Computed values

Formula  Symmetry  Functional  Calculated minimum direct band gap [eV]  Calculated band gap including spin-orbit coupling [eV]
monoclinic Sr2Na4GeP4  Cc  hybrid DFT (HSE06)  1.34  1.34